Y3TaO7 (C2221) by r2SCAN → energy of formation -3.71 eV per atom
CsZnPH4Br4 (P21/c) by r2SCAN → energy of formation -0.81 eV per atom
Na2Ba5In8Se5 (I4/mmm) by r2SCAN → energy of formation -1.23 eV per atom
tetragonal Nb₁₁Ba₄Rb₂O₂₂ (#139) by r2SCAN → energy of formation -2.78 eV per atom